First-principles data

formula, system, method, remark, result
amorphous oxide with a metal composition of In:Ga:Zn = 4:1:1, "O atom (bonded to 3 In and 1 Ga; to 4 In without the defect; 3.78 Å from the defect) at an O vacancy (charge +2; the missing O was bonded to 3 In and 1 Ga; nearest metals In at 2.2 Å, In at 2.3 Å, In at 2.4 Å, Ga at 2.4 Å and In at 3.1 Å)", r²SCAN, "not checked against measurements; a learned potential made the glass; without the cell's charged background, about 0.2 eV higher per unit of positive charge; with the core hole its sign may differ", initial-state O 1s binding-energy shift (relative to its element's mean in the defect-free film) 0.26 eV; initial-state O 1s binding-energy shift (relative to the same atom without the defect) 0.53 eV
HfO2/GaAs(110), mean line of the regular O atoms inside the amorphous HfO2 in a stack, r²SCAN ΔSCF on HSE06 geometries, one small model of the interface, "core-level O 1s binding energy (from the valence band maximum of GaAs, calibrated to one measured line) 530.95 eV"
monoclinic P21/c Hf0.5Zr0.5O2, "polar-phase (101) in-plane lattice, ε_∥ = -1%, this phase in its lowest-energy epitaxial orientation, single quasirandom Hf16Zr16O64 supercell", r²SCAN, not checked against measurements; the monoclinic phase is strongly distorted, shortest edge of the pseudocubic cell 5.000 Å; middle edge of the pseudocubic cell 5.186 Å; longest edge of the pseudocubic cell 5.515 Å
In_Sn in free-standing puckered monolayer SnS, -, HSE06, "such sites, shapes and spins missed their lab check", "net spin moment (charge +1) 0.0 μB; distance from the In atom to its nearest neighbour, S (charge +1) 2.47 Å; Bader charge of the In atom (charge +1) 1.35 e; net spin moment (charge 0) 1 μB; distance from the In atom to its nearest neighbour, S (charge 0) 2.55 Å; Bader charge of the In atom (charge 0) 0.98 e"
zinc blende Al0.75Sc0.25N with Be on 12.5% of the cation sites and compensating vacancies on 4.17% of the N sites, "stress-free, one quasi-random Al30Sc12Be6N46 cell", LDA, the same calculation in HSE06 missed its lab check, calculated band gap (counting any defect levels) 1.8 eV
gas-phase reaction Sn(NMe2)4 → SnH(NMe2)3 + MeN=CH2, -, CCSD(T)//PBE0-D3(BJ), not checked against measurements, activation enthalpy at 298 K (one step) 231.7 kJ/mol
SiHCl* → SiH* + Cl* on Cu(111), -, rev-vdW-DF2, this method missed its lab check, activation barrier from the adsorbed reactant 0.29 eV
InAs (F-43m) with C on 3.7% of the As sites (6.6×10²⁰ cm⁻³), "periodic array of neutral dopants, at the undoped r2SCAN+rVV10 lattice, no spin-orbit coupling", r²SCAN, not checked against measurements, Fermi level below the valence band edge (undoped host with as many holes in jellium) 0.203 eV
SiCl* on Ni/Si-terminated NiSi(111), surface cell area 1.16 nm², rev-vdW-DF2, not checked against measurements; at best metastable in rev-vdW-DF2, "mean formation energy per adsorbate (10.4 per nm², against SiH4(g), HCl(g) and H2(g)) -0.93 eV"
OH/α-cristobalite SiO2(101) with 4.9 Si–CH3 nm⁻², "adsorbed without dissociation, 0.61/nm²", ωB97M-V//r²SCAN+rVV10, "not checked against measurements; at best metastable, as a reacted form is lower in r2SCAN+rVV10", adsorption energy (negative if bound) -0.34 eV
amorphous In-Ga-Zn oxide (In:Ga:Zn = 3:2:1), "Zn atom (neighbours O at 1.89, 1.96, 1.99 and 2.02 Å; nearest metal In at 2.98 Å), defect-free, quenched sample 2", r²SCAN, not checked against measurements; a learned potential made the glass, initial-state Zn 1s binding-energy shift (relative to its element's mean in the defect-free film) -0.30 eV
a-In-Zn-O (cation ratio In:Zn = 1:3), "Zn atom (bonded to 4 O; 3.99 Å from the defect) at an O vacancy (charge +2; the missing O was bonded to 1 In and 3 Zn; nearest metals Zn at 2.0 Å, Zn at 2.3 Å, In at 2.6 Å, Zn at 2.7 Å and Zn at 3.3 Å)", r²SCAN, such values missed their lab check; a learned potential made the glass, quadrupole coupling C_Q of ⁶⁷Zn 21.0 MHz; field-gradient asymmetry η 0.53